| Formula | System | Method | Remark | Vacuum-level shift upon adsorption (vs. the adsorbate-free surface) [eV] |
|---|---|---|---|---|
| α-cristobalite SiO2(101) with 4.9 single silanols per nm² | adsorbed product of the step O-SiH3* + N2H4 → O-SiH2(NHNH2)* + H2 (earlier: SiH3(NiPr2) binds at O-H and loses NiPr2 as HNiPr2), coverage 0.61 per nm² | r²SCAN on r²SCAN+rVV10 geometries | the product may have lower forms | -0.41 |
| hydroxylated m-ZrO$_{2}$($\bar{1}$11) at a bridging OH coverage of 4.5 nm⁻² | adsorbed product of the step O-Zr(NMe2)3* → O-Zr(NMe2)(NMeCH2)* + HNMe2 (earlier: Zr(NMe2)4 binds at O-H and loses NMe2 as HNMe2), adsorbate coverage of 0.75 per nm² | r²SCAN on r²SCAN+rVV10 geometries | the product may have lower forms | -0.12 |
| hydroxyl-covered (0001) face of alpha-Al$_{2}$O$_{3}$ bearing 15.3 bridged OH groups per square nanometre | adsorbed product of the step O-H* + AlBr3 → O-AlBr2* + HBr, adsorbate coverage of 0.73 per nm² | r²SCAN on r²SCAN+rVV10 geometries | the product may have lower forms | 1.52 |
| hydroxylated (001) face of anatase-phase TiO$_{2}$ bearing 4.7 terminal OH groups per square nanometer | adsorbed product of the step O-H* + Ti(NEtMe)4 → O-Ti(NEtMe)3* + HNEtMe, adsorbate coverage of 0.78 per nm² | r²SCAN on r²SCAN+rVV10 geometries | the real surface's full reconstruction is left out; the product may have lower forms | -0.62 |
| hydroxylated monoclinic HfO$_{2}$($\bar{1}$11) surface (2.3 terminal OH/nm², 2.3 bridging OH/nm²) | intact adsorbed SiMe3(OH), adsorbate coverage of 0.76 per nm² | r²SCAN on r²SCAN+rVV10 geometries | - | -0.49 |
| hydrogen-passivated Ge(100)-2×1 surface with a single H on every dimer atom | adsorbed product of the step Ge-H* + SiH3(NiPr2) → Ge-SiH3* + HNiPr2, adsorbate coverage of 0.78 per nm² | r²SCAN on r²SCAN+rVV10 geometries | the product may have lower forms | -0.02 |